First-principles data

Task: estimate the rev-vdW-DF2 result for BH2(ads) → BH(ads) + H(ads) on the Rh(111) surface (remark: not checked against measurements).
Answer: ΔE_rxn (species adsorbed separately) -0.19 eV

Task: estimate the r2SCAN+rVV10 result for the reaction O-GaMe2* + H → O-GaMe(CH2)* + H2 (hydrogen abstraction by a radical; following O-H* + GaMe3 → O-GaMe2* + CH4; the grafted Ga is bonded to one O and one OH of the surface) on low-cristobalite SiO2(101) carrying 4.9 single (Q³) SiOH groups per 100 Å² (lateral cell size 1.63 nm²) (remark: not checked against measurements).
Answer: ΔE from infinitely separated reactants to infinitely separated products -0.15 eV, energy of the adsorbed products relative to the separated reactants, prior to desorption -0.23 eV and ΔE for desorption of the volatile product 0.07 eV

Q: What does RPBE//rev-vdW-DF2 give for the reaction MoF5* + SiCl3* → MoF4* + SiCl3F* on the Si-terminated tetragonal MoSi2(112) surface (remark: this method puts whole depositions too far uphill)?
A: The ΔE_rxn (species adsorbed separately) is 0.08 eV.

Task: estimate the RPBE//r2SCAN+rVV10 result for the reaction H* + H* → H2(g) (recombinative desorption) at neighbouring atoms of two dimers in one row (Ge-H and Ge-H) on otherwise clean Si(001)-2×1, with its top layer of Ge (2.36 nm² cell) (remark: not checked against measurements; a state with two lone dangling bonds may have a lower, spin-polarized form).
Answer: reaction energy including product desorption 0.31 eV, reaction energy with products still adsorbed 0.34 eV and energy cost of desorbing the gaseous product from the surface -0.03 eV

Q: What does optB88-vdW//rev-vdW-DF2 give for the elementary step MoBr2* + H* → MoBr* + HBr* on Mo(321) (remark: this method puts whole depositions too far uphill)?
A: The ΔE_rxn (species adsorbed separately) is 2.49 eV.

Q: What does optB88-vdW//rev-vdW-DF2 give for the reaction MoHCp2* → MoCp2* + H* on Mo/N-terminated β-Mo2N(001) (remark: this method puts whole depositions too far uphill)?
A: The ΔE_rxn (species adsorbed separately) is -0.14 eV.

Q: What does HSE06-D3(BJ)//r2SCAN+rVV10 with a ωB97M-V cluster correction give for the reaction H* + H* → H2(g) (recombinative desorption) at the two atoms of one dimer (Ge-H and Ge-H) on otherwise Cl-saturated Ge(001)(2×1) (lateral cell area of 2.56 nm²) (remark: not checked against measurements)?
A: The reaction energy including product desorption is 1.49 eV, the reaction energy with products still adsorbed is 1.32 eV and the energy cost of desorbing the gaseous product from the surface is 0.17 eV.

Q: What does RPBE//rev-vdW-DF2 give for the decomposition of adsorbed SiClCH3 to adsorbed SiCH3 and adsorbed Cl on silicon-terminated TiSi(210) (indexed with b < c < a) (remark: not checked against measurements)?
A: The ΔE_rxn (species adsorbed separately) is 0.28 eV.

Task: estimate the optB88-vdW//rev-vdW-DF2 result for CH3C* → CH3* + C* on Al/Sc-terminated Al3Sc(111) (remark: not checked against measurements; an adsorbed atom has sunk below the surface).
Answer: ΔE_rxn (species adsorbed separately) -0.40 eV

Q: What does RPBE//rev-vdW-DF2 give for the reaction Ti(N(CH3)2)2Cl2* + AlH(CH3)2* → Ti(N(CH3)2)2Cl* + AlH(CH3)2Cl* on Al-terminated γ-TiAl(110) (remark: this method puts whole depositions too far uphill; a bond is so stretched that an adsorbate may be little more than its pieces)?
A: The ΔE_rxn (species adsorbed separately) is -0.04 eV.

Task: estimate the rev-vdW-DF2 result for the elementary step WOCl4* + Si* → WOCl3* + SiCl* on W(110) (remark: this method puts whole depositions too far uphill).
Answer: ΔE_rxn (species adsorbed separately) -0.52 eV

Task: estimate the HSE06-D3(BJ)//r2SCAN+rVV10 result for the reaction H* + H* → H2(g) (recombinative desorption) at the two atoms of one dimer (Ge-H and Ge-H) on H-covered Ge0.875Sn0.125(001) 2×1 surface, epitaxially strained by −1.9% to match Ge (lateral cell area of 2.56 nm²) (remark: not checked against measurements; one random arrangement of the alloy).
Answer: reaction energy including product desorption 1.29 eV, reaction energy with products still adsorbed 1.20 eV and energy cost of desorbing the gaseous product from the surface 0.08 eV